| Formula | Symmetry | Theory | Permittivity at 633 nm (ε1) | Permittivity at 633 nm (ε2) |
|---|---|---|---|---|
| ScBi | P6₃/mmc | r²SCAN+rVV10 | 10 | 16 |